First-principles data

formula; case; theory; remark; result
oxygen vacancy (V_O) close to the interface between amorphous Al2O3 and amorphous InGaZn4O7; 6.7 Å into the amorphous InGaZn4O7 from interface 2, at a site bonded to 1 Ga + 1 In + 1 Zn; HISS; "one site in one model; a metastable level in HSE06; the glass itself may hold the carrier; not converged with the cell's size; a lower structure may be missing; the same calculation in HSE06 missed its lab check"; transition level above valence band of amorphous InGaZn4O7 (+2/+1) 2.69 eV
Ga replacing Hf near the interface of an amorphous HfO2 layer on amorphous InGaZn4O7; 6.1 Å into the amorphous HfO2 from interface 1, at a site bonded to 7 O; TASK; "one site in one model; a metastable level in HSE06; includes a wider rearrangement of the stack; the same calculation in HSE06 missed its lab check"; transition level above valence band of amorphous InGaZn4O7 (+1/0) 0.75 eV